1. Bi2MgO4 [No. 12], vacancy on the Bi sublattice: r2SCAN with HSE06 band edges emission bandwidth at room temperature for electron capture by a center of charge -2 0.62 eV
2. ordered Hg0.5Cd0.25Zn0.25S [No. 121], vacancy on the S sublattice: r2SCAN with HSE06 band edges (remark: further charges may be stable) E(+2/0) - E_VBM 0.84 eV, E_CBM - E(+2/0) 0.53 eV
3. MgTeO4 [P2/c], Sb on Te's site: r2SCAN with HSE06 band edges (remark: further charges may be stable) zero-phonon line for electron capture in charge state 0 1.95 eV, d_FC (electron capture, initial charge state 0) 1.09 eV, average phonon energy for electron capture in charge state 0 58 meV, lower bound on the electron–phonon coupling strength (Huang–Rhys S) for electron capture at defect charge 0 18.7, classical nonradiative multiphonon (NMP) barrier for electron capture in charge state 0 0.17 eV, free-to-bound emission peak (radiative electron capture, initial q = 0) 0.86 eV
4. M-LiTa3O8, Mn substitutional on Li: r2SCAN with HSE06 band edges (remark: further charges may be stable) E(+5/+3) - E_VBM 0.35 eV, E_CBM - E(+5/+3) 4.59 eV, E(+3/+2) - E_VBM 1.90 eV, E_CBM - E(+3/+2) 3.04 eV, E(+2/+1) - E_VBM 2.38 eV, E_CBM - E(+2/+1) 2.56 eV
5. ordered In0.875Al0.125As [No. 216], one aluminum and one indium atom with their lattice sites swapped, charge: 0: r2SCAN+rVV10 total energy change on exchanging the positions of two nearby atoms -0.20 eV
6. Cu2MoO4 [Fddd], (001) surface, ending in Cu over 2 O, from the bulk band edges: HSE06 hybrid DFT EA 3.50 eV
7. Na4Fe2O5 [No. 14], (10-2) slab, O-terminated, with Na beneath, from the bulk band edges: HSE06 hybrid DFT EA 1.86 eV
8. BaAsSe3 [No. 14], O substitutional on Se, site 4e at 0.13 0.19 0.95: r2SCAN+rVV10 with HSE06 band edges (remark: further charges may be stable) unpaired electron number in the q = +1 state 1, unpaired electron number in the q = 0 state 0.00
9. Hf2NiAl8 [No. 123], (001) slab, HfAl-terminated, with 2 Al and HfAl beneath: r2SCAN meta-GGA work function 4.13 eV
10. La2MgTiO6 [No. 14], vacancy on the Ti sublattice, in the growth that favours it most: r2SCAN with HSE06 band edges (remark: further charges may be stable) formation energy at the VBM for charge state +3 2.70 eV, formation energy at the VBM for charge state +2 3.78 eV, formation energy at the VBM for charge state 0 6.13 eV, formation energy at the VBM for charge state -2 9.08 eV, formation energy at the VBM for charge state -3 10.56 eV, formation energy at the VBM for charge state -4 12.22 eV
11. MnTi4(PO4)6 [No. 148], (0001) slab, Ti-terminated, with 3 O beneath, from the bulk band edges: r2SCAN+U EA 4.90 eV
12. ScPtZn [Cmcm], dilute Fe solute: r2SCAN meta-GGA (remark: it replaces Zn; with a chemical potential of -0.41 eV for the replaced atom) solution energy E_sol (elemental solute reference) 0.65 eV
13. walstromite (BaCa2Si3O9), (100) slab, O-terminated, with O and O beneath: r2SCAN meta-GGA outward displacement of the outermost O atoms relative to the slab centre -0.24 Å
14. AgGaGeS4 [I-4], Ga on Ag's site: r2SCAN with HSE06 band edges (remark: further charges may be stable) unpaired electron number in the q = +2 state 0.00, unpaired electron number in the q = +1 state 1, unpaired electron number in the q = 0 state 0.00
15. rock-salt SrS [No. 225], self-trapped hole (STH): r2SCAN+rVV10 (remark: no self-trapped carrier was found) polaron binding energy 0.00 eV
16. La2YHfAs4 [No. 10], (10-1) slab, As-terminated, with LaY beneath and, on the other side, LaHfAs2-terminated, with As beneath: r2SCAN+rVV10 average surface energy of the two slab faces 0.86 J m⁻², isotropic part of the mean tensile surface stress 1.3 N/m